Simulation summary

Calculations on an In atom (bonded to 5 O; 3.94 Å from the defect) at an O vacancy (charge +2; the missing O was bonded to 4 In; nearest metals In at 1.8 Å, In at 2.4 Å, In at 2.9 Å, In at 3.0 Å and Zn at 3.2 Å) in a-InZnO (In:Zn = 5:1) with LAK on r2SCAN geometries (remark: such values missed their lab check, which had only other elements; a learned potential made the glass) yield a quadrupole coupling C_Q of ¹¹⁵In of -272 MHz. Calculations on an In atom (neighbours O at 2.08, 2.10, 2.12, 2.16 and 2.17 Å; nearest metal Ga at 3.26 Å; 1.92 Å from the defect) at an O vacancy (charge +2; the missing O was bonded to 1 In and 2 Ga; nearest metals Ga at 1.8 Å, In at 1.9 Å, Ga at 2.9 Å, Ga at 3.2 Å and In at 3.7 Å) in amorphous In-Ga oxide (In:Ga = 1:1) with LAK on r2SCAN geometries (remark: such values missed their lab check, which had only other elements; a learned potential made the glass) yield a quadrupole coupling C_Q of ¹¹⁵In of 317 MHz and a field-gradient asymmetry η of 0.35. Calculations on an In atom (bonded to 6 O; 3.46 Å from the defect) at an O vacancy holding one H (charge -1; as H on metal; the missing O was bonded to 1 In, 1 Ga and 2 Zn; nearest metals Zn at 1.6 Å, Ga at 1.7 Å, Zn at 2.0 Å, In at 2.6 Å and Zn at 3.2 Å) in amorphous oxide with a metal composition of In:Ga:Zn = 4:2:3 with LAK on r2SCAN geometries (remark: such values missed their lab check, which had only other elements; a learned potential made the glass; it may ionize in a larger cell; metals trap two of the electrons, and in HSE06 such forms are almost never as stable as charge +1) yield a quadrupole coupling C_Q of ¹¹⁵In of -162 MHz. With HSE06 on r2SCAN geometries, we obtain for an In atom (bonded to 5 O; 2.82 Å from the defect) at two interstitial H from a split H2 (charge 0; as one H on metal and a hydroxyl; the metals nearest to either H are Zn at 1.6 Å, Zn at 2.5 Å, In at 2.6 Å, In at 2.6 Å and In at 2.8 Å) in amorphous oxide with a metal composition of In:Ga:Zn = 1:1:2 (remark: such values missed their lab check, which had only other elements; a learned potential made the glass) a quadrupole coupling C_Q of ¹¹⁵In of -151 MHz.